WMo2S6, 2D sheet; RPBE+SOC; m_e* 0.41 m_e